Simulation summary

crystal & system & theory & remark & transition level above valence band of 4H-SiC (+1/-1) [eV] \\
\hline
Si-site vacancy close to the SiO$_2$/4H-SiC interface, model 4 with SiO$_2$ on both polar faces & interface 2: SiO$_2$ on C-face 4H-SiC(000$\bar{1}$), depth in SiC: 6.4 Å, nearest neighbors of site: 4 C & HSE06 & one site in one model; a metastable level; the defect moves or rebonds away from this site; this method missed its lab check & 2.07 \\